Calculated properties

Task: estimate the DFT-PBEsol result for Co on the Cu site in CuAl in C2/m, monoclinic (the 4i Cu site whose nearest neighbor is Al at 2.38 Å, cell with β = 125°) (remark: not checked against measurements).
Answer: ΔEf relative to the most stable Co site (Cu-rich limit set by E_f = 0 for a native defect) 0.00 eV, ΔEf relative to the most stable Co site (Al-rich limit set by E_f = 0 for a native defect) 0.00 eV and formation energy relative to the most stable Co site, at the midpoint of the chemical potential range 0.00 eV

Q: What does DFT-PBEsol give for Co on the Al site in Al3Zr (zirconium trialuminide) in I4/mmm, tetragonal (the 4c Al site, D023 structure) (remark: not checked against measurements)?
A: The ΔEf relative to the most stable Co site (Al-rich limit set by E_f = 0 for a native defect) is 1.03 eV, the ΔEf relative to the most stable Co site (Zr-rich limit set by E_f = 0 for a native defect) is 0.00 eV and the formation energy relative to the most stable Co site, at the midpoint of the chemical potential range is 0.00 eV.

Q: What does DFT (r2SCAN) give for Co on the Al site in Ni2Al3 in P-3m1, trigonal (the 2d Al site) (remark: not checked against measurements)?
A: The ΔEf relative to the most stable Co site (Ni-rich limit set by E_f = 0 for a native defect) is 1.80 eV, the ΔEf relative to the most stable Co site (Al-rich limit set by E_f = 0 for a native defect) is 3.00 eV and the formation energy relative to the most stable Co site, at the midpoint of the chemical potential range is 2.18 eV.